DFT-PBEsol predicts that orthorhombic OsAs4 (C222_1, #20) (remark: doubtful) has an ε∞ (isotropic average) of 25.18 and an orientationally averaged refractive index in the long-wavelength limit of 5.018. DFT-PBEsol gives triclinic CaAlGa3O7 (P1, #1) an ε∞ (isotropic average) of 3.265 and an orientationally averaged refractive index in the long-wavelength limit of 1.807. DFT-PBEsol gives cubic ordered Hg0.25Zn0.75S (P-43m, #215) (remark: doubtful) an ε∞ (isotropic average) of 6.997 and an orientationally averaged refractive index in the long-wavelength limit of 2.645. DFT-PBEsol gives monoclinic MgCd2SeTe2 (Cm, #8) (remark: doubtful) an ε∞ (isotropic average) of 7.293, an orientation-averaged phonon thermal conductivity at 300 K of 4.024 W/m·K, an orientation-averaged phonon thermal conductivity at 300 K for isotopically pure material of 4.085 W/m·K and an orientationally averaged refractive index in the long-wavelength limit of 2.700. r2SCAN+D3(BJ) predicts that monoclinic Na2LiO3 (Cm, #8) has an ε∞ (isotropic average) of 2.393 and an orientationally averaged refractive index in the long-wavelength limit of 1.547. r2SCAN+D3(BJ)-ATM gives monoclinic Ca4Cl5F3 (Pm, #6) an ε∞ (isotropic average) of 2.843 and an orientationally averaged refractive index in the long-wavelength limit of 1.686. r2SCAN+D3(BJ) gives triclinic ScAsS3Se (P1, #1) (remark: doubtful) an ε∞ (isotropic average) of 6.707 and an orientationally averaged refractive index in the long-wavelength limit of 2.590. DFT-PBEsol predicts that orthorhombic Mg2Cd3ZnTe6 (C222, #21) (remark: doubtful) has an ε∞ (isotropic average) of 7.589, an orientation-averaged phonon thermal conductivity at 300 K of 4.351 W/m·K, an orientation-averaged phonon thermal conductivity at 300 K for isotopically pure material of 4.415 W/m·K and an orientationally averaged refractive index in the long-wavelength limit of 2.755. r2SCAN+D3(BJ)-ATM gives monoclinic YScO4 (Cm, #8) (biaxial ε∥ = +1%, (010) plane) an ε∞ (isotropic average) of 4.188 and an orientationally averaged refractive index in the long-wavelength limit of 2.046. DFT-PBEsol gives cubic Ca8N4Se (F-43m, #216) (remark: doubtful) an ε∞ (isotropic average) of 9.963 and an orientationally averaged refractive index in the long-wavelength limit of 3.156. BLYP gives tetragonal K2MgGeO4 (I-4, #82) an ε∞ (isotropic average) of 2.730, an orientationally averaged refractive index in the long-wavelength limit of 1.652 and a ne − no of -0.012. DFT-PBEsol gives SrAg2S2 (P-3m1) (remark: doubtful) an ε∞ (isotropic average) of 7.869 and an orientationally averaged refractive index in the long-wavelength limit of 2.805. GAM gives triclinic Hf2Cl4IBr3 (P1, #1) an ε∞ (isotropic average) of 3.379 and an orientationally averaged refractive index in the long-wavelength limit of 1.838. DFT-PBEsol gives monoclinic Na3In3Se2S4 (C2/m, #12) an ε∞ (isotropic average) of 6.580 and an orientationally averaged refractive index in the long-wavelength limit of 2.565. DFT-PBEsol predicts that rhombohedral Mg3Zn4O7 (R3m, #160) (biaxial ε∥ = +2%, (0001) plane) (remark: doubtful) has an ε∞ (isotropic average) of 4.196 and an orientationally averaged refractive index in the long-wavelength limit of 2.048. r2SCAN+D3(BJ) gives rhombohedral Li2CaMgBr6 (R3, #146) an ε∞ (isotropic average) of 3.187, an orientationally averaged refractive index in the long-wavelength limit of 1.785 and a ne − no of 0.004. DFT-PBEsol predicts that rhombohedral LiCuAl2O4 (R-3m, #166) (1/1 SL) has an ε∞ (isotropic average) of 4.280 and an orientationally averaged refractive index in the long-wavelength limit of 2.069. DFT-PBEsol predicts that monoclinic Ba2CaSnSe4 (P2/m, #10) has an ε∞ (isotropic average) of 7.551 and an orientationally averaged refractive index in the long-wavelength limit of 2.748. DFT-PBEsol gives tetragonal Zn4GeSe5 (I4, #79) (remark: doubtful) an ε∞ (isotropic average) of 16.51 and an orientationally averaged refractive index in the long-wavelength limit of 4.063. r2SCAN+D4 predicts that tetragonal MgSeO4 (I-4, #82) (under biaxial strain of +1.5% in the (001) plane, other dimensions fixed) has an ε∞ (isotropic average) of 2.079, an orientationally averaged refractive index in the long-wavelength limit of 1.442 and a ne − no of 0.003. DFT-r2SCAN gives FrRb2TaO4 (I-42m) (+2% biaxial strain in the (001) plane, other dimensions held) an ε∞ (isotropic average) of 2.656, an orientationally averaged refractive index in the long-wavelength limit of 1.630 and a ne − no of 0.003. DFT (LDA) gives hexagonal BaSnTeO6 (P-6c2, #188) an ε∞ (isotropic average) of 3.443, an orientationally averaged refractive index in the long-wavelength limit of 1.855 and a ne − no of -0.129. r2SCAN+D3(BJ)-ATM predicts that triclinic MgGa2Se2STe (P1, #1) has an ε∞ (isotropic average) of 6.039 and an orientationally averaged refractive index in the long-wavelength limit of 2.458. HLE16 predicts that Ba2AgAs (Fm-3m) (remark: doubtful) has an ε∞ (isotropic average) of 17.25 and an orientationally averaged refractive index in the long-wavelength limit of 4.153. DFT-PBEsol predicts that trigonal InAl2N3 (P3m1, #156) (remark: doubtful) has an ε∞ (isotropic average) of 5.690 and an orientationally averaged refractive index in the long-wavelength limit of 2.385. r2SCAN+D3(BJ)-ATM predicts that rhombohedral RbLi2InBr6 (R-3, #148) has an ε∞ (isotropic average) of 2.876, an orientationally averaged refractive index in the long-wavelength limit of 1.696 and a ne − no of -0.140. DFT-PBEsol predicts that tetragonal BeAg2SiSe4 (I-4, #82) (remark: doubtful) has an ε∞ (isotropic average) of 8.297 and an orientationally averaged refractive index in the long-wavelength limit of 2.881. DFT (LDA) predicts that hexagonal LaLuO3 (P-6m2, #187) has an ε∞ (isotropic average) of 3.746, an orientationally averaged refractive index in the long-wavelength limit of 1.935 and a ne − no of 0.281. EV93 gives tetragonal Mg4SSe2Te (P-4m2, #115) (under uniaxial strain of -0.8% in the [110] direction) an ε∞ (isotropic average) of 4.382 and an orientationally averaged refractive index in the long-wavelength limit of 2.093. DFT-PBEsol gives cubic Sr2AlAsO6 (Fm-3m, #225) (under uniaxial strain of +1% in the [111] direction) (remark: doubtful) an ε∞ (isotropic average) of 4.213, an orientationally averaged refractive index in the long-wavelength limit of 2.053 and a ne − no of 0.002. DFT-PBEsol predicts that CsKAgSb (P21/m) (remark: doubtful) has an ε∞ (isotropic average) of 7.402 and an orientationally averaged refractive index in the long-wavelength limit of 2.721. DFT-PBEsol gives monoclinic Au2SnS3 (Cc, #9) (remark: doubtful) an ε∞ (isotropic average) of 13.69 and an orientationally averaged refractive index in the long-wavelength limit of 3.700.